B20 iron germanide [P2₁3, cubic], (100) facet by r²SCAN → work function 4.57 eV
CsScHf₃N₅ [C2/m, monoclinic], (001) facet by r²SCAN+rVV10 → work function 2.39 eV
RbGd₂H₂O₂ [P6₃/mmc, hexagonal], (0001) facet by r²SCAN → work function 2.45 eV
Hf₂Zr₅N₈ [R3̄m, rhombohedral], (0001) facet by r²SCAN → work function 5.63 eV